Calculated properties

Sr3Ni on amorphous ZrO2 by r²SCAN with HSE06 band edges (remark: a learned potential made the glass; doubtful) -> EF − Ev at the interface 4.373 eV
Zr(0001) on rock salt-structured MgO(001) by r²SCAN+rVV10 (remark: this method failed its lab check) -> reversible work per unit area to separate the interface into two free surfaces 1.45 J/m^2, W_adh (upper limit 2 × metal surface energy) 1.45 J/m^2, Young's contact angle 105 °
Ag(111) contact to single-layer HfSe2 by r²SCAN+rVV10 with HSE06 band edges (remark: this method failed a lab check: a barrier's change between two contacts, against spectra) -> Ec − EF at the interface 0.171 eV, EF − Ev at the interface 0.965 eV
β-Al0.5In0.25Ga1.25O3/β-AlIn0.25Ga0.75O3 on β-Al0.5In0.25Ga1.25O3(010) by a dielectric-dependent hybrid with spin–orbit coupling -> electron barrier from the first layer into the second layer 0.393 eV, calculated band gap Eg of the first layer 5.135 eV, calculated band gap Eg of the second layer 5.694 eV
interface of β-AlGaO3 with β-Al0.75In0.25GaO3 grown on β-AlGaO3(−201) by a dielectric-dependent hybrid with spin–orbit coupling (remark: this method failed a lab check: barrier for holes) -> hole barrier from the first layer into the second layer -0.315 eV
interface of KTa0.25Sb0.75O3 with AgTa0.25Nb0.75O3 grown on NdGaO3(001) by a dielectric-dependent hybrid with spin–orbit coupling (remark: this method failed a lab check: barrier for electrons) -> electron barrier from the first layer into the second layer 0.013 eV
interface between crystalline Ta and a-HfSiO4, with 2 interfacial O atoms per nm² by r2SCAN meta-GGA (remark: a learned potential made the glass; this method failed its lab check) -> effective gate work function φm,eff 4.149 eV
CdSiAs2(101)/MgO(100) heterojunction by r²SCAN+rVV10 with HSE06 band edges -> hole barrier from the film into the substrate 1.99 eV, electron barrier from the substrate into the film -3.25 eV
ZnTe/Cd0.5625Mg0.4375Se on GaSb(001) by HSE06 with spin–orbit coupling -> electron barrier from the first layer into the second layer -0.909 eV, hole barrier from the first layer into the second layer 1.116 eV, calculated band gap Eg of the first layer 1.959 eV, calculated band gap Eg of the second layer 2.166 eV
RbDyO2(10-14) with a La2Zr2O7(110) overlayer by r²SCAN+rVV10 -> work per unit area to separate the interface into two free surfaces 1.09 J/m^2, shortest nearest-neighbour distance across the interface 2.03 Å, interfacial dipole shift 0.71 eV
amorphous Sn0.6Al0.4O1.8 on GaN by r²SCAN with hybrid band edges (remark: a learned potential made the glass) -> valence band offset (barrier for holes) 1.387 eV
interface of Zn0.0625Mg0.9375S0.75Se0.25 with Al0.3125Ga0.6875As0.875P0.125 grown on Ge(110) by HSE06 with spin–orbit coupling -> hole barrier from the first layer into the second layer -2.047 eV, calculated band gap Eg of the first layer 3.960 eV, calculated band gap Eg of the second layer 1.799 eV
ThOTe(001) with a CoPt(001) overlayer by r²SCAN+rVV10 -> shortest nearest-neighbour distance across the interface 2.56 Å, interfacial dipole shift -0.23 eV
InS(010) with a ZrGe2(010) overlayer by r²SCAN+rVV10 -> shortest nearest-neighbour distance across the interface 2.47 Å, interfacial dipole shift -2.49 eV
rhombohedral MoS2(0001)/PtS(112) heterojunction by r²SCAN+rVV10 with HSE06 band edges -> hole barrier from the film into the substrate -0.16 eV, electron barrier from the substrate into the film -0.32 eV
CaMoO4(112) with a SrAgP(0001) overlayer by r²SCAN+rVV10 -> work per unit area to separate the interface into two free surfaces 0.85 J/m^2, shortest nearest-neighbour distance across the interface 2.35 Å, interfacial dipole shift -2.16 eV
Sb in place of Si at the interface of CoSi2(001) on Si(001), with half a plane of Co, 1.69×10¹⁴ per cm² by r2SCAN meta-GGA (remark: an idealized interface; this method failed its lab check) -> n-type Schottky barrier ΦBn 0.58 eV, SBH for holes 0.20 eV
B-doped TiC(111)/4H-SiC(0001) interface (B on Si site), 0.76×10¹⁴ atoms/cm² by r2SCAN meta-GGA (remark: the reference site may not be converged; an idealized interface; this method failed its lab check on Si and Ge) -> impurity segregation energy at the interface with respect to the 4H-SiC bulk -1.03 eV
Pt(111) on fluorite-structured CaF2(111) by r²SCAN+rVV10 with HSE06 band edges -> Ec − EF at the interface 5.02 eV
ScAl3N4(010) [wurtzite (11-20)]/NaMgF3(010) heterojunction by r²SCAN+rVV10 with HSE06 band edges -> hole barrier from the film into the substrate 4.26 eV, electron barrier from the substrate into the film -0.31 eV
Ta(100) with a SiO2(001) (I-42d) (distorted by relaxation) overlayer by r²SCAN+rVV10 (remark: this method missed its lab check) -> film ε∞,zz (z along the surface normal) 2.30
interface of In0.75Al0.25As with InAs0.5P0.5 grown on In0.75Ga0.25As(001) by HSE06 with spin–orbit coupling -> electron barrier from the first layer into the second layer -0.102 eV, hole barrier from the first layer into the second layer 0.065 eV, calculated band gap Eg of the first layer 0.853 eV, calculated band gap Eg of the second layer 0.816 eV
W(110) contact to single-layer GaS by r²SCAN+rVV10 with HSE06 band edges (remark: this method failed a lab check: a barrier's change between two contacts, against spectra) -> Ec − EF at the interface 0.727 eV, EF − Ev at the interface 2.547 eV
CaZnF4(001) with a Rh(100) overlayer by r²SCAN+rVV10 (remark: this method failed a lab check: work of separation) -> work per unit area to separate the interface into two free surfaces 0.71 J/m^2